Calculated properties

amorphous In-Ga-Zn oxide (In:Ga:Zn = 2:1:2), In atom (bonded to 6 O; 2.46 Å from the defect) at interstitial H (charge +1; as a hydroxyl; nearest metals Ga at 2.3 Å, Zn at 2.5 Å, In at 2.5 Å, Ga at 2.6 Å and Zn at 2.9 Å); HSE06 on r²SCAN geometries (remark: such values missed their lab check, which had only other elements; a learned potential made the glass); QCC C_Q for In-115 -160 MHz
o-HfO2 (space group No. 29), point defect Mn_Hf; HSE06 (remark: this charge state isn't settled); d_min(Mn–O), q = -1 1.92 Å; Mn displacement from the ideal lattice site, charge state -1 0.24 Å; d_min(Mn–O), q = -2 2.07 Å; Mn displacement from the ideal lattice site, charge state -2 0.10 Å
cubic BAs (space group No. 216), point defect Mo_B; HSE06; emission bandwidth at room temperature for electron capture by a center of charge +1 0.18 eV
the reaction CH2NH2* → CHNH2* + H* on Co/Si-terminated CoSi2(110); r²SCAN+rVV10//rev-vdW-DF2 (remark: not checked against measurements); reaction energy E_rxn, non-interacting separate adsorbates 0.22 eV
one N atom filling a monovacancy 5.2 Å beneath the Rh(110) surface, N does not stay on-site when relaxed; rev-vdW-DF2; h_N above the clean-surface top atomic plane -3.95 Å; distance of N from the ideal lattice position 1.82 Å; nearest N–Rh separation 1.96 Å; atoms-in-molecules (AIM) charge of nitrogen -0.77 e; largest shift in a host atom's position 0.10 Å
bare amorphous Al2O3 surface, ligand transfer O* + Hacac → O-H* + acac*, which hands acac to a top Al atom (originally bonded to 3 O), 1.11 nm^2 surface supercell; r²SCAN+rVV10 (remark: one patch of a glass that a learned potential made); length of the newly formed O-Al bond in the product 1.84 Å; length of the newly formed H-O bond in the product 0.96 Å
step TaBr2* + H* → TaBr* + HBr* on TaSi2(10-12) with Si termination; RPBE//rev-vdW-DF2 (remark: this method puts whole depositions too far uphill); reaction energy E_rxn, non-interacting separate adsorbates 1.12 eV
substitutional Zr–Se vacancy complex, with Zr at the W site, in freestanding monolayer 2H-WSe2; r²SCAN+rVV10 (remark: not checked against measurements); E_b (> 0 is attractive) for neutral defects 0.19 eV
the gas-phase reaction InCl3(NH2Me) → InCl3 + MeNH2; a collision-limit estimate on CCSD(T)//PBE0-D3(BJ) (remark: not checked against measurements); maximum possible log10 k∞ at 200 °C, k∞ in s⁻¹ 2.6; maximum possible log10 k∞ at 300 °C, k∞ in s⁻¹ 5.3; maximum possible log10 k∞ at 400 °C, k∞ in s⁻¹ 7.2
H_O (one H on an O site) in amorphous In-Sn-Zn oxide with In:Sn:Zn = 3:1:2, avg. over sites; HSE06 (remark: a learned potential made the glass; not checked against measurements; the RPA puts such levels lower in energy; some of its traps are shallow in r2SCAN, and may ionise in a larger cell); charge-state transition level (+/-) under the CBM -1.03 eV; (+1/-1) charge transition level below the conduction band minimum, after any downhill hop in each charge state -1.11 eV
reactant complex (RC) for the ligand-exchange reaction MoCl4 + SiH(CH3)3 → MoHCl3 + SiCl(CH3)3 in the gas phase, triplet multiplicity; ωB97X-D3(BJ); distance between the Si and Cl atoms that become bonded in the reaction 3.55 Å; Mayer bond index of the Si-Cl bond that the reaction creates 0.02
two-atom system of uncharged Al and Hf in free space, lowest-energy state found, separate α and β spatial orbitals; scalar-relativistic r²SCAN; net number of unpaired electrons at 1.2 Å 1; net number of unpaired electrons at 1.3 Å 1; net number of unpaired electrons at 1.4 Å 1; net number of unpaired electrons at 1.5 Å 1; net number of unpaired electrons at 1.6 Å 1; net number of unpaired electrons at 1.8 Å 1
amorphous In-Ga-Zn-O (In:Ga:Zn = 3:1:1), O atom (bonded to 2 In and 1 Ga; 3.11 Å from the defect) at interstitial H (charge -1; as H on metal; nearest metals In at 2.0 Å, In at 2.0 Å, In at 2.8 Å, In at 2.9 Å and In at 3.0 Å); r2SCAN (remark: such values missed their lab check; a learned potential made the glass; usually not the lowest form at this charge; includes a lasting rearrangement of the glass); ¹⁷O quadrupole coupling constant (C_Q) 5.03 MHz; quadrupolar asymmetry parameter η_Q 0.84
the gas-phase dissociative electron attachment e⁻ + HfO(OH)2 → Hf(OH)2 + O⁻; CCSD(T)//ωB97X-D3(BJ) (remark: not checked against measurements); E_th (thermochemical, 0 K) 5.40 eV
freestanding ZrO2 membrane with (110) faces and 8 cation layers, derived from the polar oIII polymorph (Pca2_1), polar axis ∥ c, biaxial strain ε = +1.5%, uncapped; r²SCAN+rVV10 (remark: not checked against measurements); surface energy per unit area (mean of both faces, relative to the equally strained crystal) 1.81 J m-2; excess energy over the strain-free bulk monoclinic polymorph (P21/c) 593.2 meV per cation; E_bulk(parent crystal, same strain) − E_bulk(monoclinic P21/c, unstrained) 53.7 meV per cation; unsigned vacuum potential jump ΔV_vac between opposite faces 0.00 eV
P4mm PbTiO3(001) ferroelectric capacitor with VO2-terminated SrVO3(001) top and bottom electrodes in short circuit, 17 cation planes thick, ending in PbO, cubic perovskite SrVO3 strained to fit the film, abrupt single-domain model, at the interface that the polarization points toward; r²SCAN+rVV10 (remark: not checked against measurements); surface density of contacts between the film's O and the electrode's V 6.6 per nm²; smallest interatomic separation between film-side O and electrode-side V 2.06 Å; ⟨d⟩ of O(film)–V(electrode) contacts 2.06 Å; surface density of contacts between the film's Pb and the electrode's V 26.6 per nm²; smallest interatomic separation between film-side Pb and electrode-side V 3.29 Å; ⟨d⟩ of Pb(film)–V(electrode) contacts 3.29 Å